Within DFT (PBEsol), PdCu3InBi (P-6m2) is found to have a DOS near E_F (about ±0.2 eV) of 0.319 states/eV per atom.
Within HSE06@PBE, GeSi2O6 (C2) (-1.5% uniaxial deformation along [001]) is found to have a calculated energy gap of 6.50 eV.